Computed values

formula & symmetry & theory & enthalpy of mixing ΔH$_{mix}$ from the Cmc21 end members Ba$_{2}$ZnBi$_{2}$ and Ba$_{2}$ZnSb$_{2}$ [meV atom⁻¹] \\
\hline
Ba4Zn2Bi3Sb & Cm & GGA-PBEsol & 0.371 \\